Simulation summary

barium calcium zinc arsenide BaCaZnAs2 (#36), (110)-oriented surface, 12.5 Å slab
functional: r2SCAN
conduction band minimum below the vacuum level: 1.74 eV

CaB2C2 (100) (#140), 5.3 Å slab
functional: PBEsol
conduction band minimum below the vacuum level: 3.17 eV

PdBiTe (P213), (001) surface, 6.6 Å film
functional: PBEsol
conduction band minimum below the vacuum level: 4.35 eV

GaAl4PSb4 (100) (#44), 4.3 Å slab
functional: HISS
conduction band minimum below the vacuum level: 3.57 eV

potassium peroxide (KO) (#64), (110)-oriented surface, 9.6 Å slab
functional: HISS
conduction band minimum below the vacuum level: 0.63 eV

BaSrSi (Pnma), (100) surface, 4.2 Å film
functional: BLYP
conduction band minimum below the vacuum level: 1.92 eV

rubidium gold selenide RbAuSe (#63), (100)-oriented surface, 10.1 Å slab
functional: PBEsol
conduction band minimum below the vacuum level: 2.53 eV

Hf2ZrSiC4 (11-20) (#156), 8.7 Å slab
functional: HSE12s
conduction band minimum below the vacuum level: 2.40 eV

Cu2ZnSiSSe3 (010) (#8), 11.5 Å slab
functional: LDA
conduction band minimum below the vacuum level: 4.41 eV

In3GaP3Sb (Amm2), (010) surface, 12.5 Å film
functional: PBEsol
conduction band minimum below the vacuum level: 4.32 eV

thallium indium fluoride TlInF3 (#12), (110)-oriented surface, 4.2 Å slab
functional: vdW-DF-cx
conduction band minimum below the vacuum level: 3.19 eV

Sc2Te3 (Fddd), (001) surface, 12.2 Å film
functional: LDA
conduction band minimum below the vacuum level: 4.60 eV

NbVO5 (P21/m), (010) surface, 7.4 Å film
functional: PBEsol
conduction band minimum below the vacuum level: 5.02 eV

cesium barium cadmium oxide Cs2BaCd2O4 (#12), (010)-oriented surface, 7.9 Å slab
functional: LDA
conduction band minimum below the vacuum level: 1.89 eV

In2Ga4Te5Se (#8), freestanding sheet, number of layers: 2
functional: rVV10
remark: doubtful
conduction band minimum below the vacuum level: 4.18 eV

strontium tellurate (SrTeO4) (#13), (010)-oriented surface, 12.1 Å slab
functional: HISS
conduction band minimum below the vacuum level: 2.50 eV

thallium selenide Tl2Se5 (#12), (110)-oriented surface, 12.3 Å slab
functional: BEEF-vdW
conduction band minimum below the vacuum level: 3.51 eV

calcium bismuth antimonide Ca2BiSb (#160), (11-20)-oriented surface, 4.9 Å slab
functional: r²SCAN+SOC
conduction band minimum below the vacuum level: 3.45 eV

titanium tin sulfide TiSnS4 (#14), (001)-oriented surface, 12.2 Å slab
functional: r2SCAN
conduction band minimum below the vacuum level: 5.35 eV

Pt3SeS5, Sb on the Pt site (next to 6 S) in a sheet, 1-in-9 replacement
functional: vdW-DF2
remark: doubtful
conduction band minimum below the vacuum level: 4.87 eV

Mo4S5Se2Te, neutral Se vacancy (site 2 of 2) in a sheet, 36-atom cell
functional: HSE06
remark: doubtful
conduction band minimum below the vacuum level: 4.13 eV

BaCuBiSe3 (P21/m), (010) surface, 4.2 Å film
functional: HSE06
conduction band minimum below the vacuum level: 2.71 eV

Al2BAs3 (100) (#119), 9.4 Å slab
functional: N12-SX
conduction band minimum below the vacuum level: 4.53 eV

cadmium mercury zinc telluride CdHg2Zn2Te5 (#119), (100)-oriented surface, 4.5 Å slab
functional: HISS
conduction band minimum below the vacuum level: 3.23 eV

In2AlN2As (Imm2), (100) surface, 3.7 Å film
functional: HSE06
conduction band minimum below the vacuum level: 3.19 eV

sodium titanium oxide Na2TiO3, (001)-oriented slab, thickness ~8 Å, Ag replacing the outermost Na atoms
functional: HSE06
conduction band minimum below the vacuum level: 3.09 eV

francium tin iodide Fr2SnI4 (#139), (100)-oriented surface, 9.2 Å slab
functional: HISS
conduction band minimum below the vacuum level: 3.32 eV

scandium(III) selenide (Sc2Se3), Y on the Sc site in a sheet, 1-in-14 replacement
functional: HSE06
conduction band minimum below the vacuum level: 4.61 eV

CsTlCu2Cl4 (I222), (010) surface, 11.9 Å film
functional: HISS
conduction band minimum below the vacuum level: 2.38 eV

silicon diphosphide (SiP2), freestanding sheet
functional: r2SCAN
conduction band minimum below the vacuum level: 4.18 eV

barium gold bismuth selenide BaAuBiSe3 (#11), (010)-oriented surface, 4.2 Å slab
functional: r2SCAN
remark: doubtful: the cells may differ in a second way, such as a distortion that only some of them made, so their differences needn't come from the stated change
conduction band minimum below the vacuum level: 3.19 eV

potassium tribromide (KBr3) (#2), (110)-oriented surface, 10.9 Å slab
functional: PBEsol
conduction band minimum below the vacuum level: 4.59 eV